{"compound": "HCOOH* + Cl* -> HCOO* + HCl* on Ru (0001)", "method": "harmonic transition-state theory on RPBE//rev-vdW-DF2", "log10(kf/s⁻¹) at 200 °C, per site at unit coverages": 1.6, "log10(kf/s⁻¹) at 300 °C, per site at unit coverages": 3.5, "log10(kf/s⁻¹) at 400 °C, per site at unit coverages": 4.8, "common logarithm of the rate constant of the back reaction in s⁻¹ per site, at 300 °C and unit coverages": 10.0}
{"compound": "BF3(ads) → BF2(ads) + F(ads) on the Rh(111) surface", "method": "harmonic transition-state theory on r2SCAN+rVV10//rev-vdW-DF2", "remark": "the same calculation in rev-vdW-DF2 missed its lab check on barriers; the slab's lower magnetic state isn't used", "log10 of the forward rate coefficient in s⁻¹ at 200 °C": 2.1, "log10 of the forward rate coefficient in s⁻¹ at 300 °C": 3.7, "log10 of the forward rate coefficient in s⁻¹ at 400 °C": 4.9, "common logarithm of the rate constant of the back reaction in s⁻¹ per site, at 300 °C and unit coverages": 10.9, "log10 of the reactive sticking probability at 300 °C": -8.1}
{"compound": "the reaction Mo(C6H6)* + O* → Mo(cyclo[CCHCHCHCHCH])* + OH* on Mo(321)", "method": "harmonic transition-state theory on RPBE//rev-vdW-DF2", "remark": "the barrier may be far too high, as the path may not begin at the reactant's lowest pose", "log10(kf/s⁻¹) at 200 °C, per site at unit coverages": 1.1, "log10(kf/s⁻¹) at 300 °C, per site at unit coverages": 3.2, "log10(kf/s⁻¹) at 400 °C, per site at unit coverages": 4.7, "common logarithm of the rate constant of the back reaction in s⁻¹ per site, at 300 °C and unit coverages": 5.4}
{"compound": "elementary step cyclo[C(CH2CH3)(SiCl3)CHCHCHCH]* → cyclo[C(CH2CH3)(SiCl2)CHCHCHCH]* + Cl* over Si-terminated IrSi(011) (lattice parameters b < a < c)", "method": "harmonic transition-state theory on optB88-vdW//rev-vdW-DF2", "remark": "the same calculation in rev-vdW-DF2 missed its lab check on barriers", "log10 of the forward rate coefficient in s⁻¹ at 200 °C": -10.0, "log10 of the forward rate coefficient in s⁻¹ at 300 °C": -6.0, "log10 of the forward rate coefficient in s⁻¹ at 400 °C": -3.1, "common logarithm of the rate constant of the back reaction in s⁻¹ per site, at 300 °C and unit coverages": -20.0, "log10 of the reactive sticking probability at 300 °C": -10.3}
{"compound": "reaction CO* → C* + O* on Ru/Si-terminated CsCl-type RuSi(110)", "method": "harmonic transition-state theory on optB88-vdW//rev-vdW-DF2", "remark": "the same calculation in rev-vdW-DF2 missed its lab check on barriers; a much lower path may exist", "log10 of the forward rate coefficient in s⁻¹ at 200 °C": -16.9, "log10 of the forward rate coefficient in s⁻¹ at 300 °C": -11.9, "log10 of the forward rate coefficient in s⁻¹ at 400 °C": -8.3, "common logarithm of the rate constant of the back reaction in s⁻¹ per site, at 300 °C and unit coverages": -2.5, "log10 of the reactive sticking probability at 300 °C": -13.1}
{"compound": "splitting of adsorbed MoOCl4 into adsorbed MoCl4 and one O adatom on the Si-terminated (112) face of tetragonal MoSi2 precovered with oxygen at an areal density of 12.1 atoms/nm²", "system": "in-plane cell area 1.24 nm²", "method": "harmonic transition-state theory on RPBE//rev-vdW-DF2", "remark": "the surface itself rearranges; an adsorbed state may be short-lived; it may split as it lands; the layer has a lower arrangement that the search missed; the barrier may be too high, as the path starts above the reactants' lowest state; may include a further rebuilding of the surface; may be too fast, as any rise to the separated fragments isn't counted", "log10 of the forward rate coefficient in s⁻¹ at 200 °C": -10.1, "log10 of the forward rate coefficient in s⁻¹ at 300 °C": -5.9, "log10 of the forward rate coefficient in s⁻¹ at 400 °C": -2.9}
{"compound": "the reaction CF4* → CF3* + F* on Ir(111)", "method": "harmonic transition-state theory on r2SCAN+rVV10//rev-vdW-DF2", "remark": "the same calculation in rev-vdW-DF2 missed its lab check on barriers", "log10 of the forward rate coefficient in s⁻¹ at 200 °C": -8.0, "log10 of the forward rate coefficient in s⁻¹ at 300 °C": -4.3, "log10 of the forward rate coefficient in s⁻¹ at 400 °C": -1.7, "common logarithm of the rate constant of the back reaction in s⁻¹ per site, at 300 °C and unit coverages": -6.4, "log10 of the reactive sticking probability at 300 °C": -16.9}
{"compound": "surface decomposition of CH3CH2C* to CH3CHC* + H* on the Si termination of TiSi2(111) in the C54 phase", "method": "harmonic transition-state theory on r2SCAN+rVV10//rev-vdW-DF2", "remark": "the same calculation in rev-vdW-DF2 missed its lab check on barriers", "log10 of the forward rate coefficient in s⁻¹ at 200 °C": 6.9, "log10 of the forward rate coefficient in s⁻¹ at 300 °C": 7.8, "log10 of the forward rate coefficient in s⁻¹ at 400 °C": 8.5, "common logarithm of the rate constant of the back reaction in s⁻¹ per site, at 300 °C and unit coverages": 8.6}